DFT results

- Si3P4 (C2/m, no. 12), temperature: 300: Boltzmann equation in PET-MAD, on a structure that the potential relaxed and DFT didn't relative coherence contribution to the lattice thermal conductivity at room temperature (BTE, machine-learned potential) 0.38 %, four-phonon scattering fraction for heat-carrying phonons at room temperature (BTE, MLIP) 7.8 %, Λ_50 at room temperature (phonon BTE, MLIP) 163.3 nm, κ_L along a at room temperature (MLIP, BTE) 10.70 W/m-K, lattice thermal conductivity along the b axis at room temperature from the Boltzmann transport equation with a machine-learning potential 59.01 W/m-K, phonon thermal conductivity along the c axis at room temperature from the BTE with an ML potential 15.85 W/m-K
- LiGaAs (P-3m1, no. 164), temperature: 300: Boltzmann equation in PET-MAD, on a structure that the potential relaxed and DFT didn't relative coherence contribution to the lattice thermal conductivity at room temperature (BTE, machine-learned potential) 1.54 %, four-phonon scattering fraction for heat-carrying phonons at room temperature (BTE, MLIP) 7.1 %, Λ_50 at room temperature (phonon BTE, MLIP) 78.0 nm, κ_L along a at room temperature (MLIP, BTE) 8.86 W/m-K, lattice thermal conductivity along the b axis at room temperature from the Boltzmann transport equation with a machine-learning potential 8.86 W/m-K, phonon thermal conductivity along the c axis at room temperature from the BTE with an ML potential 8.64 W/m-K
- Cd3ZnS4 (P-43m), temperature: 300: Boltzmann equation in PET-MAD, on a structure that the potential relaxed and DFT didn't relative coherence contribution to the lattice thermal conductivity at room temperature (BTE, machine-learned potential) 1.47 %, four-phonon scattering fraction for heat-carrying phonons at room temperature (BTE, MLIP) 25.5 %, Λ_50 at room temperature (phonon BTE, MLIP) 143.0 nm, κ_L along a at room temperature (MLIP, BTE) 10.04 W/m-K, lattice thermal conductivity along the b axis at room temperature from the Boltzmann transport equation with a machine-learning potential 10.04 W/m-K, phonon thermal conductivity along the c axis at room temperature from the BTE with an ML potential 10.04 W/m-K
- TaSbO5 (C2, no. 5), temperature: 300: Boltzmann equation in PET-MAD, on a structure that the potential relaxed and DFT didn't relative coherence contribution to the lattice thermal conductivity at room temperature (BTE, machine-learned potential) 2.00 %, four-phonon scattering fraction for heat-carrying phonons at room temperature (BTE, MLIP) 3.0 %, Λ_50 at room temperature (phonon BTE, MLIP) 68.5 nm, κ_L along a at room temperature (MLIP, BTE) 8.77 W/m-K, lattice thermal conductivity along the b axis at room temperature from the Boltzmann transport equation with a machine-learning potential 12.12 W/m-K, phonon thermal conductivity along the c axis at room temperature from the BTE with an ML potential 15.41 W/m-K
- KMg8Ge2As3 (P-3m1, no. 164), temperature: 300: Boltzmann equation in PET-MAD, on a structure that the potential relaxed and DFT didn't relative coherence contribution to the lattice thermal conductivity at room temperature (BTE, machine-learned potential) 6.80 %, four-phonon scattering fraction for heat-carrying phonons at room temperature (BTE, MLIP) 8.8 %, Λ_50 at room temperature (phonon BTE, MLIP) 20.1 nm, κ_L along a at room temperature (MLIP, BTE) 3.90 W/m-K, lattice thermal conductivity along the b axis at room temperature from the Boltzmann transport equation with a machine-learning potential 3.90 W/m-K, phonon thermal conductivity along the c axis at room temperature from the BTE with an ML potential 1.42 W/m-K
- TlBiTe2 (R3m, no. 160), temperature: 300: Boltzmann equation in PET-MAD, on a structure that the potential relaxed and DFT didn't relative coherence contribution to the lattice thermal conductivity at room temperature (BTE, machine-learned potential) 12.72 %, four-phonon scattering fraction for heat-carrying phonons at room temperature (BTE, MLIP) 18.8 %, Λ_50 at room temperature (phonon BTE, MLIP) 6.7 nm, κ_L along a at room temperature (MLIP, BTE) 0.70 W/m-K, lattice thermal conductivity along the b axis at room temperature from the Boltzmann transport equation with a machine-learning potential 0.70 W/m-K, phonon thermal conductivity along the c axis at room temperature from the BTE with an ML potential 0.55 W/m-K
- LiTiRhSi (F-43m, no. 216), temperature: 300: Boltzmann equation in PET-MAD, on a structure that the potential relaxed and DFT didn't relative coherence contribution to the lattice thermal conductivity at room temperature (BTE, machine-learned potential) 2.00 %, four-phonon scattering fraction for heat-carrying phonons at room temperature (BTE, MLIP) 4.0 %, Λ_50 at room temperature (phonon BTE, MLIP) 37.3 nm, κ_L along a at room temperature (MLIP, BTE) 11.06 W/m-K, lattice thermal conductivity along the b axis at room temperature from the Boltzmann transport equation with a machine-learning potential 11.06 W/m-K, phonon thermal conductivity along the c axis at room temperature from the BTE with an ML potential 11.06 W/m-K
- NbRhGe (F-43m), temperature: 300, grain: 20: Boltzmann equation in PET-MAD, on a structure that the potential relaxed and DFT didn't relative coherence contribution to the lattice thermal conductivity at room temperature (BTE, machine-learned potential) 0.32 %, four-phonon scattering fraction for heat-carrying phonons at room temperature (BTE, MLIP) 5.0 %, Λ_50 at room temperature (phonon BTE, MLIP) 68.7 nm, κ_L along a at room temperature (MLIP, BTE) 31.92 W/m-K, lattice thermal conductivity along the b axis at room temperature from the Boltzmann transport equation with a machine-learning potential 31.92 W/m-K, phonon thermal conductivity along the c axis at room temperature from the BTE with an ML potential 31.92 W/m-K
- Pd2SnO6 (P-31m, no. 162), temperature: 300: Boltzmann equation in PET-MAD, on a structure that the potential relaxed and DFT didn't relative coherence contribution to the lattice thermal conductivity at room temperature (BTE, machine-learned potential) 1.04 %, four-phonon scattering fraction for heat-carrying phonons at room temperature (BTE, MLIP) 3.4 %, Λ_50 at room temperature (phonon BTE, MLIP) 80.3 nm, κ_L along a at room temperature (MLIP, BTE) 23.54 W/m-K, lattice thermal conductivity along the b axis at room temperature from the Boltzmann transport equation with a machine-learning potential 23.54 W/m-K, phonon thermal conductivity along the c axis at room temperature from the BTE with an ML potential 19.77 W/m-K
- AgCd2InS4 (I-42m, no. 121), temperature: 300: Boltzmann equation in PET-MAD, on a structure that the potential relaxed and DFT didn't relative coherence contribution to the lattice thermal conductivity at room temperature (BTE, machine-learned potential) 9.27 %, four-phonon scattering fraction for heat-carrying phonons at room temperature (BTE, MLIP) 38.5 %, Λ_50 at room temperature (phonon BTE, MLIP) 11.3 nm, κ_L along a at room temperature (MLIP, BTE) 1.15 W/m-K, lattice thermal conductivity along the b axis at room temperature from the Boltzmann transport equation with a machine-learning potential 1.15 W/m-K, phonon thermal conductivity along the c axis at room temperature from the BTE with an ML potential 1.18 W/m-K
- TlCu3In6SiTe13 (R3), temperature: 300: Boltzmann equation in PET-MAD, on a structure that the potential relaxed and DFT didn't relative coherence contribution to the lattice thermal conductivity at room temperature (BTE, machine-learned potential) 59.00 %, four-phonon scattering fraction for heat-carrying phonons at room temperature (BTE, MLIP) 15.0 %, Λ_50 at room temperature (phonon BTE, MLIP) 2.7 nm, κ_L along a at room temperature (MLIP, BTE) 0.20 W/m-K, lattice thermal conductivity along the b axis at room temperature from the Boltzmann transport equation with a machine-learning potential 0.20 W/m-K, phonon thermal conductivity along the c axis at room temperature from the BTE with an ML potential 0.25 W/m-K
- Na3Li3Al2H12 (Ia-3d, no. 230), temperature: 300: Boltzmann equation in PET-MAD, on a structure that the potential relaxed and DFT didn't relative coherence contribution to the lattice thermal conductivity at room temperature (BTE, machine-learned potential) 20.23 %, four-phonon scattering fraction for heat-carrying phonons at room temperature (BTE, MLIP) 5.6 %, Λ_50 at room temperature (phonon BTE, MLIP) 33.8 nm, κ_L along a at room temperature (MLIP, BTE) 3.17 W/m-K, lattice thermal conductivity along the b axis at room temperature from the Boltzmann transport equation with a machine-learning potential 3.17 W/m-K, phonon thermal conductivity along the c axis at room temperature from the BTE with an ML potential 3.17 W/m-K